Computed values

B3PW91 run on Rb2ZrBr5Cl in I4mm finished: calculated electronic band gap = 4.30 eV
GGA-PBEsol run on BaAg4As2 in P42/mnm, Si-on-As substitution, 1 out of 8 finished: energy of substitution = 0.70 eV
HSE06 run on AuInSb in F-43m, neutral antisite Sb on the Au sublattice, 48-atom supercell, referenced to the pure elements (remark: doubtful: it includes the strain energy of another functional's geometry) finished: defect formation energy = 0.89 eV
PET-OMAD-S+D3(BJ) (machine-learned potential) run on Sn4GeSe10 in P-3m1, V substituting for Sn (site 2 of 2), 1 in 12 (remark: doubtful: it relaxed to a cell whose proportions differ from the given one's by over 8%) finished: energy of substitution = -0.44 eV
GGA-PBEsol run on ordered Mg0.5Zn0.5O in P-6m2 finished: electron band mass = 0.24 m_e
HSE06 run on Al5InGa2P2As6 in Cm (remark: doubtful: it includes the strain energy of another functional's geometry) finished: alloy formation enthalpy from the P3m1 parent compounds In3GaPAs3 and Al3GaPAs3 = 1.272 meV atom⁻¹
HSE06 run on K3ScH6 in C2/m finished: atomic volume = 18.2 Å^3/atom
GGA-PBEsol run on MgLa3Al in Cmcm finished: bulk modulus K = 38 GPa
GGA-PBEsol run on Y2CdSe4 in I41/amd, Cl-on-Se substitution, 1 out of 16 finished: lattice parameter a = 8.228 Å, unit cell dimension c = 11.60 Å, average distance from the dopant site to its 4 nearest neighbors = 2.935 Å, relative change in mean atomic volume = 0.244 %
r²SCAN run on ScGe2TaO8 in I-4 finished: calculated largest gap near EF = 4.067 eV, calculated energy gap between occupied and unoccupied states = 4.067 eV
PET-MAD-S 1.6+D3(BJ) (machine-learned potential) run on CsHg2TlTe3Se in P1 finished: bulk modulus K = 14 GPa
PET-OMat-S (machine-learned potential) run on AlB2-type HfB2 in P6/mmm, Cd-on-Hf substitution, 1 out of 8 finished: energy of substitution = 5.69 eV
HSE06 run on KRhSe2 in R-3m, (11-20) surface, 7.7 Å film finished: calculated electronic band gap = 1.12 eV
LDA run on HfCoSi in Pnma, (010) face, 5.7 Å thick finished: work function φ = 4.62 eV
PBEsol+DMFT run on Li5CuO4 in C2/m finished: largest screened d-shell local moment in the paramagnetic phase = 0.000 μB, largest unscreened (instantaneous) d-shell local moment = 0.816 μB
HSE06 run on TiTaO4, thin film exposing the (010) face, about 11 Å thick, orientation given in the ordered crystal's axes, with sulfur in place of the outermost oxygen (remark: doubtful) finished: calculated electronic band gap = 1.39 eV